Task: estimate the r²SCAN+rVV10 result for BaCl6CsIn (P-31c).
Answer: 5p orbital population per Cs atom (occupied states) 6.0, mean energy of the filled cesium 5p states measured from the valence band edge -5.58 eV, 5p orbital population per Ba atom (occupied states) 6.0, mean energy of the filled barium 5p states measured from the valence band edge -10.32 eV, 5s orbital population per In atom (occupied states) 0.8 and mean energy of the filled indium 5s states measured from the valence band edge -5.57 eV

Q: What does DFT-r2SCAN give for LaPd4In3 (R-3m)?
A: The volume is 20.2 Å³/atom.

Task: estimate the r²SCAN+U result for CsO7P2Ti (P21/c).
Answer: magnetization M 0.09 μB per atom

Q: What does DFT-r2SCAN give for B4Ca2Rh5 (Fmmm)?
A: The theoretical E_g is 0.00 eV.